DFT results

SrCuAsN (P4/nmm) was studied in phonons alone in r2SCAN, at 300 K, where its mean free path of electrons at 300 K in r2SCAN equals 11.7 nm. CaNiCu2Zn2 (Amm2) was studied in phonons alone in r2SCAN, at 300 K, where its mean free path of electrons at 300 K in r2SCAN equals 11.1 nm. MgZrRh$_2$ (Fm-3m) was studied in phonons alone in r2SCAN, at 300 K, where its mean free path of electrons at 300 K in r2SCAN equals 27.0 nm. MgPtH (P4/mmm) was studied in phonons alone in r2SCAN, at 300 K, where its mean free path of electrons at 300 K in r2SCAN equals 21.1 nm. Within phonons alone in r2SCAN, at 300 K, LaYON (R3m) is found to have a mean free path of electrons at 300 K in r2SCAN of 4.5 nm. BaMg$_2$Ag$_4$Si$_2$ (P4/mmm) was studied in phonons alone in r2SCAN, at 300 K, where its mean free path of electrons at 300 K in r2SCAN equals 12.8 nm. Within phonons alone in r2SCAN, at 300 K, LiHfRh$_2$ (Fm-3m) is found to have a mean free path of electrons at 300 K in r2SCAN of 15.4 nm. PdTl$_2$ (I4/mcm) was studied in phonons alone in r2SCAN, at 300 K, where its mean free path of electrons at 300 K in r2SCAN equals 6.0 nm. Within phonons alone in r2SCAN, at 300 K, Nb$_2$Zn$_5$Ga (I4/mmm) is found to have a mean free path of electrons at 300 K in r2SCAN of 19.4 nm. ZrP (zirconium monophosphide) (Fm-3m) was studied in phonons alone in r2SCAN, at 300 K, where its mean free path of electrons at 300 K in r2SCAN equals 3.8 nm. NaPdH$_3$ (Pm-3m) was studied in phonons alone in r2SCAN, at 300 K, where its mean free path of electrons at 300 K in r2SCAN equals 64.4 nm. KPdH$_2$ (P4/mmm) was studied in phonons alone in r2SCAN, at 300 K, where its mean free path of electrons at 300 K in r2SCAN equals 45.9 nm. Within phonons alone in r2SCAN, at 300 K, Pt2AcSrSb2 (P-3m1, #164) is found to have a mean free path of electrons at 300 K in r2SCAN of 14.2 nm. Within phonons alone in r2SCAN, at 300 K, D022 TaPt3 (I4/mmm) is found to have a mean free path of electrons at 300 K in r2SCAN of 12.8 nm. RbPt$_4$Ge$_3$ (P4/mmm) was studied in phonons alone in r2SCAN, at 300 K, where its mean free path of electrons at 300 K in r2SCAN equals 7.5 nm. Within phonons alone in r2SCAN, at 300 K, CaNiCu3Al (Amm2) is found to have a mean free path of electrons at 300 K in r2SCAN of 10.2 nm.